First-principles data

When Pd9Sn2Sb (palladium tin antimonide) [No. 123] is calculated with DFT (r2SCAN), the color coordinate L* is 85, the a* is 1, the CIELAB b* is 2 and the C* (CIELAB color) is 3. When CsSr2OsO5 (cesium strontium osmium oxide) [No. 71] is calculated with DFT (r2SCAN), the magnetic moment per atom is 0.0 μB/atom.